When Na3Mg2F7 (I4/mmm) is calculated with r2SCAN shifted to the HSE06 gap, the zero-frequency electronic refractive index is 1.34, the high-frequency dielectric constant is 1.79, the refractive index n (λ = 589 nm) is 1.34, the long-wavelength refractive-index anisotropy is 0.006, the 589 nm birefringence is 0.007 and the Abbe number is 110.
We ran r2SCAN+rVV10 shifted to the HSE06 gap on InZrI6 (C2) and found that its zero-frequency electronic refractive index is 2.97, its high-frequency dielectric constant is 8.83, its refractive index n (λ = 589 nm) is 2.54, its long-wavelength refractive-index anisotropy is 0.563, its 589 nm birefringence is 0.194 and its direct absorption edge (α = 1 μm⁻¹) is 0.62 eV.
When K₂Mg₂PoO₆ (C2/m) is calculated with r2SCAN shifted to the HSE06 gap, the zero-frequency electronic refractive index is 1.80, the high-frequency dielectric constant is 3.23, the refractive index n (λ = 589 nm) is 1.85, the long-wavelength refractive-index anisotropy is 0.088, the 589 nm birefringence is 0.102 and the Abbe number is 21.
When NaZn(CO₃)(OH) (Pc) is calculated with r2SCAN shifted to the HSE06 gap, the zero-frequency electronic refractive index is 1.60, the high-frequency dielectric constant is 2.55, the refractive index n (λ = 589 nm) is 1.61, the long-wavelength refractive-index anisotropy is 0.109, the 589 nm birefringence is 0.114 and the Abbe number is 62.
When Zn₄Si₂O₇(OH)₂·H₂O (Imm2) is calculated with r2SCAN shifted to the HSE06 gap, the zero-frequency electronic refractive index is 1.59, the high-frequency dielectric constant is 2.52, the refractive index n (λ = 589 nm) is 1.60, the long-wavelength refractive-index anisotropy is 0.024, the 589 nm birefringence is 0.024 and the Abbe number is 59. As measured, it has a refractive index of 1.62 (hemimorphite, at 589 nm, single value) and a size of the birefringence of 0.022 (hemimorphite, at 589 nm, gamma minus alpha).
When Sr₂AgAs (strontium silver arsenide) (Fm3̄m) is calculated with r2SCAN+rVV10 shifted to the HSE06 gap, the zero-frequency electronic refractive index is 5.45, the high-frequency dielectric constant is 29.7, the refractive index n (λ = 589 nm) is 2.40, the direct absorption edge (α = 1 μm⁻¹) is 0.63 eV, the calculated E_onset − Eg is 0.38 eV and the direct absorption edge (α = 10 μm⁻¹) is 0.76 eV.
When Na₃TlF₆ (sodium thallium fluoride) (R3̄) is calculated with r2SCAN shifted to the HSE06 gap, the zero-frequency electronic refractive index is 1.43, the high-frequency dielectric constant is 2.05, the refractive index n (λ = 589 nm) is 1.45, the long-wavelength refractive-index anisotropy is 0.034, the 589 nm birefringence is 0.036 and the Abbe number is 50.
We ran r2SCAN+U shifted to the HSE06 gap on manganese(IV) selenite (P2₁/c) and found that its zero-frequency electronic refractive index is 2.10, its high-frequency dielectric constant is 4.42, its refractive index n (λ = 589 nm) is 2.20, its long-wavelength refractive-index anisotropy is 0.128, its 589 nm birefringence is 0.151 and its Abbe number is 14.
When C14H12Fe2N2O6 (P21/c) is calculated with r2SCAN+rVV10 shifted to the HSE06 gap, the zero-frequency electronic refractive index is 1.85, the high-frequency dielectric constant is 3.41, the refractive index n (λ = 589 nm) is 1.91, the long-wavelength refractive-index anisotropy is 0.101, the 589 nm birefringence is 0.128 and the Abbe number is 17.
When Na3NiGa2O6 (C2/m) is calculated with r2SCAN+U shifted to the HSE06 gap, the zero-frequency electronic refractive index is 1.97, the high-frequency dielectric constant is 3.86, the refractive index n (λ = 589 nm) is 2.08, the long-wavelength refractive-index anisotropy is 0.288, the 589 nm birefringence is 0.406 and the direct absorption edge (α = 1 μm⁻¹) is 2.39 eV.
When elpasolite Rb₂NaErF₆ is calculated with r2SCAN shifted to the HSE06 gap (remark: 4f levels left out), the zero-frequency electronic refractive index is 1.44, the high-frequency dielectric constant is 2.06, the refractive index n (λ = 589 nm) is 1.44, the Abbe number is 100, the direct absorption edge (α = 1 μm⁻¹) is 9.01 eV and the calculated E_onset − Eg is 0.13 eV.
When C₅H₁₀N₂O₇P₂ (P1̄) is calculated with r2SCAN+rVV10 shifted to the HSE06 gap, the zero-frequency electronic refractive index is 1.65, the high-frequency dielectric constant is 2.72, the refractive index n (λ = 589 nm) is 1.67, the long-wavelength refractive-index anisotropy is 0.111, the 589 nm birefringence is 0.119 and the Abbe number is 55.
We ran r2SCAN+rVV10 shifted to the HSE06 gap on C₂H₈ClN₅O (P1̄) and found that its zero-frequency electronic refractive index is 1.66, its high-frequency dielectric constant is 2.76, its refractive index n (λ = 589 nm) is 1.68, its long-wavelength refractive-index anisotropy is 0.211, its 589 nm birefringence is 0.225 and its Abbe number is 45.
We ran r2SCAN+rVV10 shifted to the HSE06 gap on CdCON₂H₄Cl₂ (P1̄) and found that its zero-frequency electronic refractive index is 1.71, its high-frequency dielectric constant is 2.93, its refractive index n (λ = 589 nm) is 1.74, its long-wavelength refractive-index anisotropy is 0.109, its 589 nm birefringence is 0.114 and its Abbe number is 45.
When iridium(III) iodide (C2/m) is calculated with r2SCAN+rVV10 shifted to the HSE06 gap, the zero-frequency electronic refractive index is 2.67, the high-frequency dielectric constant is 7.11, the refractive index n (λ = 589 nm) is 3.01, the long-wavelength refractive-index anisotropy is 0.209, the 589 nm birefringence is 0.296 and the direct absorption edge (α = 1 μm⁻¹) is 2.39 eV.
We ran r2SCAN+U shifted to the HSE06 gap on CeCr₃(BO₃)₄ (R32) and found that its zero-frequency electronic refractive index is 1.89, its high-frequency dielectric constant is 3.56, its refractive index n (λ = 589 nm) is 1.92, its long-wavelength refractive-index anisotropy is 0.073, its 589 nm birefringence is 0.076 and its Abbe number is 41.
We ran r2SCAN+rVV10 shifted to the HSE06 gap on Bi2Te3 (Fmm2) and found that its zero-frequency electronic refractive index is 4.44, its high-frequency dielectric constant is 19.8, its refractive index n (λ = 589 nm) is 6.47, its long-wavelength refractive-index anisotropy is 0.236, its 589 nm birefringence is 0.152 and its direct absorption edge (α = 1 μm⁻¹) is 1.28 eV. In the lab, Bi2Te3 (R-3m) shows a refractive index of 9 (at 15000 nm) and an electronic permittivity of 50 (along c).
When barium zirconium sulfide (P6₃/mmc) is calculated with r2SCAN+rVV10 shifted to the HSE06 gap, the zero-frequency electronic refractive index is 2.96, the high-frequency dielectric constant is 8.76, the refractive index n (λ = 589 nm) is 2.24, the long-wavelength refractive-index anisotropy is 0.057, the 589 nm birefringence is 0.706 and the direct absorption edge (α = 1 μm⁻¹) is 0.68 eV.
We ran r2SCAN+rVV10 shifted to the HSE06 gap on NaAg₂AuCl₈ (sodium silver gold chloride) (P2/m) and found that its zero-frequency electronic refractive index is 2.29, its high-frequency dielectric constant is 5.25, its refractive index n (λ = 589 nm) is 2.08, its long-wavelength refractive-index anisotropy is 0.687, its 589 nm birefringence is 0.685 and its direct absorption edge (α = 1 μm⁻¹) is 1.69 eV.
We ran r2SCAN+rVV10 shifted to the HSE06 gap on La₃AlSe₆ (lanthanum aluminum selenide) (Cmc2₁) and found that its zero-frequency electronic refractive index is 2.51, its high-frequency dielectric constant is 6.28, its refractive index n (λ = 589 nm) is 2.69, its long-wavelength refractive-index anisotropy is 0.049, its 589 nm birefringence is 0.071 and its direct absorption edge (α = 1 μm⁻¹) is 2.84 eV.
When GeRuSe (Pmn21) is calculated with r2SCAN shifted to the HSE06 gap, the zero-frequency electronic refractive index is 4.08, the high-frequency dielectric constant is 16.6, the refractive index n (λ = 589 nm) is 5.15, the long-wavelength refractive-index anisotropy is 0.507, the 589 nm birefringence is 0.770 and the direct absorption edge (α = 1 μm⁻¹) is 1.50 eV.
We ran r2SCAN shifted to the HSE06 gap on YCuHfS₄ (yttrium copper hafnium sulfide) (Imma) and found that its zero-frequency electronic refractive index is 2.83, its high-frequency dielectric constant is 8.00, its refractive index n (λ = 589 nm) is 3.14, its long-wavelength refractive-index anisotropy is 0.046, its 589 nm birefringence is 0.049 and its direct absorption edge (α = 1 μm⁻¹) is 1.13 eV.
When BaRh₂(SeO₃)₄ (P2/c) is calculated with r2SCAN shifted to the HSE06 gap, the zero-frequency electronic refractive index is 2.07, the high-frequency dielectric constant is 4.29, the refractive index n (λ = 589 nm) is 2.14, the long-wavelength refractive-index anisotropy is 0.104, the 589 nm birefringence is 0.109 and the Abbe number is 19.
We ran r2SCAN+rVV10 shifted to the HSE06 gap on (NH4)2NbOF5 (C2/c) and found that its zero-frequency electronic refractive index is 1.57, its high-frequency dielectric constant is 2.48, its refractive index n (λ = 589 nm) is 1.59, its long-wavelength refractive-index anisotropy is 0.129, its 589 nm birefringence is 0.138 and its Abbe number is 57.
We ran r2SCAN+U shifted to the HSE06 gap on ZrGeMoO₆ (P4₂nm) and found that its zero-frequency electronic refractive index is 2.26, its high-frequency dielectric constant is 5.10, its refractive index n (λ = 589 nm) is 2.25, its long-wavelength refractive-index anisotropy is 0.110, its 589 nm birefringence is 0.031 and its direct absorption edge (α = 1 μm⁻¹) is 1.87 eV.
When MgAl₂Te₄ (magnesium aluminum telluride) (P4̄2m) is calculated with r2SCAN+rVV10 shifted to the HSE06 gap, the zero-frequency electronic refractive index is 2.56, the high-frequency dielectric constant is 6.54, the refractive index n (λ = 589 nm) is 2.77, the long-wavelength refractive-index anisotropy is 0.013, the 589 nm birefringence is 0.023 and the direct absorption edge (α = 1 μm⁻¹) is 2.50 eV.
When CsCrSnS4 (Pm) is calculated with r2SCAN+rVV10 shifted to the HSE06 gap, the zero-frequency electronic refractive index is 2.39, the high-frequency dielectric constant is 5.71, the refractive index n (λ = 589 nm) is 2.59, the long-wavelength refractive-index anisotropy is 0.237, the 589 nm birefringence is 0.363 and the direct absorption edge (α = 1 μm⁻¹) is 2.57 eV.
When C₁₂H₁₂N₂S₂ (P2₁/c) is calculated with r2SCAN+rVV10 shifted to the HSE06 gap, the zero-frequency electronic refractive index is 1.91, the high-frequency dielectric constant is 3.63, the refractive index n (λ = 589 nm) is 1.98, the long-wavelength refractive-index anisotropy is 0.397, the 589 nm birefringence is 0.479 and the Abbe number is 15.
We ran r2SCAN+rVV10 shifted to the HSE06 gap on Sr₂AgN (strontium silver nitride) (R3̄m) and found that its zero-frequency electronic refractive index is 3.71, its high-frequency dielectric constant is 13.8, its refractive index n (λ = 589 nm) is 3.17, its long-wavelength refractive-index anisotropy is 0.775, its 589 nm birefringence is 2.615 and its direct absorption edge (α = 1 μm⁻¹) is 0.94 eV.
When KCu₂VS₄ (potassium copper vanadium sulfide) (Ama2) is calculated with r2SCAN shifted to the HSE06 gap, the zero-frequency electronic refractive index is 2.47, the high-frequency dielectric constant is 6.12, the refractive index n (λ = 589 nm) is 2.86, the long-wavelength refractive-index anisotropy is 0.144, the 589 nm birefringence is 0.216 and the direct absorption edge (α = 1 μm⁻¹) is 2.22 eV.
When BaLa₄Cr₄TiO₁₅ (Cmmm) is calculated with r2SCAN+U shifted to the HSE06 gap, the zero-frequency electronic refractive index is 2.26, the high-frequency dielectric constant is 5.09, the refractive index n (λ = 589 nm) is 2.33, the long-wavelength refractive-index anisotropy is 0.020, the 589 nm birefringence is 0.028 and the Abbe number is 23.
When K₃CeNp₂O₉ (potassium cerium neptunium oxide) (Cm) is calculated with r2SCAN shifted to the HSE06 gap, the zero-frequency electronic refractive index is 2.05, the high-frequency dielectric constant is 4.19, the refractive index n (λ = 589 nm) is 2.12, the long-wavelength refractive-index anisotropy is 0.035, the 589 nm birefringence is 0.057 and the Abbe number is 15.